{"compound": "Ba2InP2", "space_group": "Cmc21, orthorhombic", "method": "DFT (r2SCAN)", "maximum first-shell bond length around phosphorus [Å]": 2.658}
{"compound": "triclinic CuWO4", "space_group": "P-1, triclinic", "system": "+3% uniaxial strain along [001]", "method": "SOGGA", "average DOS within approximately ±0.4 eV of the Fermi level [states/eV per atom]": 0.356, "E_strain [meV atom⁻¹]": 1.841, "tension-positive uniaxial stress [GPa]": 2.074}